At the LDA level, 1T-tin diselenide (+0.75% strain applied along the [1-100] axis) shows an energy relative to the unstrained cell of 0.378 meV/atom and a uniaxial stress, positive in tension of 0.638 GPa.

According to SevenNet-l3i5 (machine-learned potential), VSi2 in Fddd (-0.5% biaxial strain in the (100) plane) has an energy relative to the unstrained cell of 0.590 meV/atom and a mean in-plane stress, positive in tension of -1.473 GPa.

At the SevenNet-0 (machine-learned potential) level, rhombohedral Ti<sub>2</sub>Pt<sub>2</sub>GeSi in R3m (-0.75% strain applied along the [0001] axis) shows an energy relative to the unstrained cell of 0.197 meV/atom and a uniaxial stress, positive in tension of -0.413 GPa.

At the r2SCAN level, ceria (CeO2) in Fm-3m (+2% biaxial strain in the (001) plane) shows an energy relative to the unstrained cell of 12.14 meV/atom and a mean in-plane stress, positive in tension of 7.685 GPa.

At the SCAN+rVV10 level, C54 titanium disilicide in Fddd (+1.2% strain applied along the [001] axis) (remark: doubtful) shows an energy relative to the unstrained cell of 2.391 meV/atom.

At the GFN1-xTB (tight binding) level, tetragonal Al<sub>4</sub>P<sub>3</sub>As in I-42m (+2.4% strain applied along the [001] axis) shows an energy relative to the unstrained cell of 2.497 meV/atom and a uniaxial stress, positive in tension of 1.599 GPa.

At the SevenNet-l3i5+D3(BJ) (machine-learned potential) level, orthorhombic In<sub>2</sub>Ga<sub>4</sub>PAs<sub>5</sub> in Pmm2 (-2.4% strain applied along the [001] axis) shows an energy relative to the unstrained cell of 2.372 meV/atom and a uniaxial stress, positive in tension of -1.266 GPa.

According to PET-MAD-S 1.6+D3(BJ) (machine-learned potential), cubic FrCdCl<sub>3</sub> in Pm-3m (under +2.25% shear between [110] and [001]) has an energy relative to the unstrained cell of 0.785 meV/atom and a shear stress of 0.370 GPa.

At the SevenNet-0 (machine-learned potential) level, CuPt-ordered GaAlAs<sub>2</sub> in R3m ((0001) in-plane biaxial strain of +1.5%, no out-of-plane cell relaxation) shows an energy relative to the unstrained cell of 4.822 meV/atom and a mean in-plane stress, positive in tension of 2.090 GPa.

According to r2SCAN+rVV10, monoclinic ZrTiTe<sub>4</sub> in P2/m (-3% strain applied along the [001] axis) has an energy relative to the unstrained cell of 6.689 meV/atom and a uniaxial stress, positive in tension of -2.446 GPa.

At the r2SCAN level, CaBeF4 in I41/a (+5.4% shear strain between [110] and [001]) shows an energy relative to the unstrained cell of 4.767 meV/atom and a shear stress of 2.608 GPa.

According to Tersoff (force field), tetragonal GeSi<sub>2</sub> in I-4m2 (biaxially strained by -1% in the (001) plane) has an energy relative to the unstrained cell of 1.967 meV/atom and a mean in-plane stress, positive in tension of -1.523 GPa.

According to LDA, monoclinic Pb<sub>4</sub>Cd<sub>2</sub>S<sub>3</sub>Se<sub>3</sub> in C2/m (+2.25% [010] uniaxial strain, lateral dimensions fixed) has an energy relative to the unstrained cell of 4.080 meV/atom and a uniaxial stress, positive in tension of 2.349 GPa.

At the r2SCAN+D3(BJ) level, rhombohedral tin disulfide (SnS<sub>2</sub>) in R-3m (+4.5% strain applied along the [1-100] axis) shows an energy relative to the unstrained cell of 16.45 meV/atom and a uniaxial stress, positive in tension of 4.966 GPa.

According to HSE06+D3(BJ), monoclinic AgAuS<sub>2</sub> in C2/m (+2% [100] uniaxial strain, lateral dimensions fixed) has an energy relative to the unstrained cell of 1.257 meV/atom and a uniaxial stress, positive in tension of 0.990 GPa.

At the PBEsol level, orthorhombic K<sub>2</sub>Na<sub>2</sub>TiTe<sub>4</sub> in C222 (biaxially strained by +2% in the (100) plane) shows an energy relative to the unstrained cell of 1.300 meV/atom and a mean in-plane stress, positive in tension of 0.259 GPa.